DFT results

compound, system, theory, remark, result
NH3-mediated Si–O bond hydrolysis in Si(OH)F2–OSiH3 (SiO2 cluster model) in water, "3 further explicit waters, etchant at 1 mol/L, an alternative to the lowest path found, associative path", PBE0-D3(BJ)/SMD//B3LYP-D4, this method missed its lab check, "free energy of activation ΔG_act (25 °C, max. rise from reactants or any prior minimum) 61.6 kJ mol⁻¹"
amorphous SiO2 slab terminated with OH at an areal density of 4.1 nm⁻², "etch step (*O)2SiF2 + FNO(g) → (*O)SiF3 + *ONO (FNO breaking the Si-O back bond; once the site has reacted with 1 HF), at the Si that starts bonded to F at 1.57, F at 1.58, O at 1.60 and O at 1.61 Å, whose 1.61 Å bond breaks, 1.45 nm² cell", rev-vdW-DF2//r2SCAN+rVV10, "not checked against measurements; one patch of a glass that a learned potential made; one site of one small amorphous model; the surface is metastable, as it has a lower form", E_ads = E(surface + reactant) − E(surface) − E(reactant) -0.48 eV; E_rxn (product minus isolated reactants) -0.41 eV; energy change on forming the product from the separated reactants at the most favourable site identified -0.50 eV
amorphous indium gallium zinc oxide with an atomic ratio of In:Ga:Zn = 1:3:6, "O atom (bonded to 1 In, 1 Ga and 1 Zn; to 1 In, 1 Ga and 2 Zn without the defect; 3.86 Å from the defect) at interstitial H (charge +1; as a hydroxyl; nearest metals Zn at 2.4 Å, Zn at 2.5 Å, Zn at 2.6 Å, Zn at 2.8 Å and Zn at 2.9 Å)", r²SCAN, such values missed their lab check; a learned potential made the glass; includes a lasting rearrangement of the glass, electric quadrupole coupling constant C_Q of the O-17 nucleus 3.10 MHz; asymmetry parameter η of the electric field gradient tensor 0.73
gas-phase formation of BCl(CH3)2 and CH4 from B(CH3)3 and HCl by protonolysis, -, r2SCAN-D4//ωB97X-D3(BJ), the same calculation in ωB97M-V missed its lab check on activation energies, "ΔH‡ (298 K, singlet path, vs. separated reactants) 54.4 kJ mol⁻¹"